ordered Mg$_{0.25}$Cd$_{0.75}$Se$_{0.5}$Te$_{0.5}$ (space group P3m1, trigonal) | SevenNet-0 (machine-learned potential) | atomic volume: 32.3 Å^3/atom